Calculated properties

Crystal & Space group & Case & Theory & Remark & Change in the relaxed work of separation per Os atom (its segregation energy from the crystal to the new surface, negative if it embrittles) [eV] & Relative change in the relaxed work of separation (from the pure crystal's) [%] \\
\hline
Al & Fm$\bar{3}$m & cleavage fracture on a (111) plane decorated with Os_Al substitutional defects, 3.63 Os per nm² or 1 per 4 primitive cells of the plane, neutral cell, cut between atomic planes 2.30 Å apart & RPBE on rescaled r2SCAN geometries & the same calculation in r2SCAN missed its lab check & 0.46 & 17.1 \\
Cu & Fm-3m & cleavage through a sheet of Os on Cu sites in the (111) plane, 4.52 Os per nm² or 1 per 4 primitive cells of the plane, neutral cell, cut between atomic planes 2.06 Å apart & RPBE on rescaled r2SCAN geometries & the same calculation in r2SCAN missed its lab check; may be of another magnetic state & 0.57 & 17.5 \\